Computed values

## Nb3C (Pmmn)
DFT-r2SCAN results
density: 7.89 g/cm³
energy above competing phases: 81 meV/atom
cohesive energy: 7.09 eV/atom
states at Fermi level: 0.46 per eV per atom

## BeLiSb (P63mc)
DFT-HSE06 results
calculated least direct gap: 2.14 eV
calculated band gap with spin-orbit coupling: 1.29 eV

## Ti2LiN3(10-1) surface (C2/m)
DFT-r2SCAN results
surface energy: 1.1 J/m²

## LiNbO3-type ZnTiO3 (R3c)
DFT-r2SCAN results
energy of formation: -2.6 eV per atom
experiment: ZnTiO3 (R-3): formation enthalpy = -309.1 kcal/mol, or -2.681 eV/atom (298 K)

## ZnGe5As2 (P-4m2), temperature: 300
DFT-r2SCAN results
share of the heat-carrying phonons' scattering that is by four-phonon collisions at 300 K by the Boltzmann equation in r2SCAN: 8.3 %
free path beyond which half of the heat is carried at 300 K by the Boltzmann equation in r2SCAN: 210.7 nm
rise in the lattice thermal conductivity in r2SCAN at 300 K with one isotope of each element: 6.5 %

## α-SrCN2 (Pnma)
an optimally tuned hybrid (PBE-based) results
tuned share of exact exchange at short range: 36.7 %
spread of the Wannier function that it's tuned on: 2.95 Å²

## Cd3Li(221) surface (Pm-3m)
DFT-r2SCAN results
surface energy: 0.6 J/m²

## AlGa4Mg2 (I4/mmm)
DFT-r2SCAN results
bulk modulus: 64 GPa